Simulation summary

We ran optPBE-vdW on neutral interstitial Rh in tetragonal BaRh2Zn2 [#139] (25-site supercell) and found that its D(E) averaged from about 0.4 eV below to about 0.4 eV above EF is 0.528 states/eV per atom. We ran HSE06 on neutral interstitial Y in monoclinic Y4SbAsSe2 [#10] (32-site supercell) and found that its D(E) averaged from about 0.4 eV below to about 0.4 eV above EF is 0.350 states/eV per atom.